Computed values

At the r2SCAN meta-GGA level, ZrAs (zirconium monoarsenide) (R3m) shows a mean Bader charge (Zr) of 1.61 e and a mean Bader charge (As) of -1.61 e.
According to r2SCAN meta-GGA, VCo2Al3 (P4/mmm) has a mean Bader charge (V) of 0.22 e, a mean Bader charge (Co) of -2.25 e and a mean Bader charge (Al) of 1.43 e.
At the r2SCAN meta-GGA level, KGaH3BP2O10 (C2/c) shows a mean Bader charge (K) of 0.88 e, a mean Bader charge (Ga) of 2.12 e, a mean Bader charge (H) of 0.64 e, a mean Bader charge (B) of 2.46 e, a mean Bader charge (P) of 3.90 e and a mean Bader charge (O) of -1.52 e.
According to r2SCAN meta-GGA, TaAs (P-6m2) has a mean Bader charge (Ta) of 1.20 e and a mean Bader charge (As) of -1.20 e.
At the r2SCAN meta-GGA level, PdNb3S6 (P6322) shows a mean Bader charge (Pd) of 0.44 e, a mean Bader charge (Nb) of 1.62 e and a mean Bader charge (S) of -0.89 e.
According to r2SCAN meta-GGA, Mn2ZnAl (P4/mmm) has a mean Bader charge (Mn) of -0.02 e, a mean Bader charge (Zn) of -0.52 e and a mean Bader charge (Al) of 0.56 e.
At the r2SCAN meta-GGA level, Ce2TcNi3Si4 (P-4m2) shows a mean Bader charge (Ce) of 1.52 e, a mean Bader charge (Tc) of -0.75 e, a mean Bader charge (Ni) of -0.72 e and a mean Bader charge (Si) of -0.03 e.
At the r2SCAN meta-GGA level, YTiP (Pnma) shows a mean Bader charge (Y) of 1.48 e, a mean Bader charge (Ti) of 0.65 e and a mean Bader charge (P) of -2.13 e.
At the r2SCAN meta-GGA level, Hf3SnO8 (P2) shows a mean Bader charge (Hf) of 2.75 e, a mean Bader charge (Sn) of 2.61 e and a mean Bader charge (O) of -1.36 e.
According to r2SCAN meta-GGA, NpPd3 (Pm-3m) has a mean Bader charge (Np) of 1.51 e and a mean Bader charge (Pd) of -0.50 e.
At the r²SCAN+rVV10 level, Ra2PCl (R-3m) shows a mean Bader charge (Ra) of 1.41 e, a mean Bader charge (P) of -1.94 e and a mean Bader charge (Cl) of -0.89 e.
According to r2SCAN meta-GGA, Th(BH4)3 (Fm-3c) has a mean Bader charge (Th) of 2.28 e, a mean Bader charge (B) of 1.76 e and a mean Bader charge (H) of -0.63 e.